DFT results

DFT-r2SCAN predicts that tetragonal Sn5Mg2 (space group I-4m2) has a theoretical density of 4.78 g/cm³, a decomposition energy (negative if stable) of 169 meV per atom, a cohesive energy E_c of 2.76 eV atom⁻¹ and a density of states at the Fermi energy of 0.35 per eV per atom.
DFT-r2SCAN predicts that LiMnPdSi (space group F-43m) has a theoretical density of 6.04 g/cm³, a decomposition energy (negative if stable) of 68 meV per atom, a cohesive energy E_c of 3.85 eV atom⁻¹ and a density of states at the Fermi energy of 0.21 per eV per atom.